## BaNa6As (space group R-3m)
WC results
E_form: -0.10 eV atom⁻¹

## krypton (space group Im-3m), 2 GPa
HSE06+D3 results
cell parameter a: 4.250 Å
D_calc: 3.625 g/cm3
average nearest-neighbour interatomic distance: 3.681 Å
shortest bond length from Kr to its first coordination sphere: 3.681 Å
longest Kr–X distance (X = first-shell neighbor): 3.681 Å
volumetric change: -30.90 %
lab value: Kr (fcc, Fm-3m) at ambient pressure: density 3000 kg/m³

## Mo3VS8 (space group Cmcm)
HSE06 results
computed band gap: 0.00 eV

## Ba2PtAl (space group R3m)
HISS results
computed band gap: 0.00 eV

## FePd2Se2 (space group Ibam), -2.4% strain along the [010] axis, no transverse cell relaxation
PBEsol results
average nearest-neighbour interatomic distance: 2.353 Å
shortest bond length from Fe to its first coordination sphere: 2.275 Å
longest Fe–X distance (X = first-shell neighbor): 2.780 Å

## ordered Ba0.5Sr0.5Te (space group P4/mmm)
vdW-DF-C09 results
computed lowest direct band-gap energy E_dir: 1.902 eV

## AuSbSe (space group C2/m), at 6 GPa
r2SCAN+D4 results
near-Fermi-level density of states (DOS, window half-width ≈ 0.2 eV): 0.274 states/eV per atom

## HfZrAl (space group P6_3/mmc)
LDA results
E_form: -0.32 eV atom⁻¹